{"formula": "MgAs2S6", "sg": "#12", "xc": "DFT-PBEsol", "VRH shear modulus G [GPa]": 16.50, "Young's modulus (Voigt–Reuss–Hill average) [GPa]": 42.03, "ν (Hill average)": 0.274, "polycrystalline longitudinal elastic wave velocity vl [km/s]": 4.104, "transverse elastic wave velocity in the polycrystal [km/s]": 2.289, "elastic Debye temperature θD [K]": 273.0}